PBEsol predicts that Al3BSb2As2 (Pmm2) has a mass density of 4.322 g/cm^3, a mean nearest-neighbour distance of 2.418 Å, an a of 3.990 Å, a b lattice parameter of 4.011 Å, a length of lattice vector c of 11.65 Å and a mean bond length between the Sb site and its 4 nearest neighbours of 2.544 Å.
PBE gives BeMg3O4 (Cm) a mass density of 2.803 g/cm^3, a mean nearest-neighbour distance of 1.821 Å, an a of 11.18 Å, a b lattice parameter of 3.206 Å, a length of lattice vector c of 5.500 Å and a conventional unit cell angle β of 118.8 degrees.
PBEsol predicts that cubic perovskite SrVO3 (under biaxial strain of +2.4% in the (110) plane) has a mass density of 5.402 g/cm^3, a mean nearest-neighbour distance of 2.072 Å, a shortest O–neighbor distance in the first coordination shell of 1.917 Å, a distance from oxygen to the furthest atom in its first coordination sphere of 1.953 Å and an out-of-plane strain normal to (110) of -1.498 %.
PBEsol predicts that Cd1 Ge1 O6 Pb1 Zn1 (R3) has a mass density of 7.748 g/cm^3, a mean nearest-neighbour distance of 1.989 Å, an a of 5.373 Å, a length of lattice vector c of 14.24 Å and a mean bond length between the Pb site and its 6 nearest neighbours of 2.193 Å.